Compound & Symmetry & System & Functional & Remark & Mg 2p core-level binding energy shift relative to substitutional Mg on the Si site in charge state -2 [eV] & Mg 2p initial-state CLS vs. Mg_Si (q = -2) [eV] & Final-state component of the Mg 2p CLS (vs. Mg_Si with q = -2) [eV] \\
\hline
α-quartz SiO₂ & #154 & Mg on the Si site neighboring Zr on the Si site, charge -2, atom: Mg with 4 O at 1.87 to 1.92 Å, part of the defect & r2SCAN ΔSCF & such values missed their lab check, which had only other elements; the frozen core may make Mg's shifts 10 to 20% too large & 0.15 & 0.28 & -0.13 \\